Simulation summary

Formula, Symmetry, Theory, Lowest zone-centre optic mode frequency (negative when imaginary) [cm-1]
orthorhombic BaSrMgP2, Cmc21, r2SCAN, 64.65